Formula, Symmetry, System, Functional, Result
Sn3Si11, I-4m2, -, PET-OMat-S (machine-learned potential), lowest optical-branch frequency at the BZ center (negative for an imaginary mode) 51.22 1/cm; mean phonon thermal conductivity κph at a temperature of 300 K 28.50 W/m-K; basal-plane (⊥ c) lattice thermal conductivity at room temperature 36.87 W/m-K; lattice thermal conductivity (κxx + κyy + κzz)/3 at room temperature with one isotope per element 30.78 W/m-K
Tl2H2I3Br, Fmm2, -, r2SCAN, mean shortest distance from I to any other atom 1.978 Å
B3As2Sb, Imm2, "+3% strain along [010], no Poisson relaxation", LDA, calculated Eg 0.54 eV
CoPt, R-3m, using the RhPt cell parameters, PET-OMat-S (machine-learned potential), lowest optical-branch frequency at the BZ center (negative for an imaginary mode) 41.76 1/cm